ScCoC (C2/m) by DFT-r2SCAN → mean atomic volume 12.1 Å3/atom
FrInBr3 (P-3) by r²SCAN+rVV10 → In 5s orbital occupancy per atom 1.1, occupied In 5s band center relative to the valence band maximum -4.46 eV, In 5p orbital occupancy per atom 1.5, Br 4p orbital occupancy per atom 5.5, occupied Br 4p band center relative to the valence band maximum -1.36 eV